Computed values

We ran DFT (PBEsol) on Ba3GaIn2Mg3 in #189 and found that its density of electronic states g(E) within roughly 0.4 eV on either side of the Fermi level is 0.827 states/eV per atom.
When Ba3LaSr4Zn2 in #38 is calculated with DFT (PBEsol), the density of electronic states g(E) within roughly 0.4 eV on either side of the Fermi level is 1.244 states/eV per atom and the ΔE_mix vs. I4/mmm Ba2Sr2Zn and I4/mmm La2Sr2Zn is 18.76 meV atom⁻¹.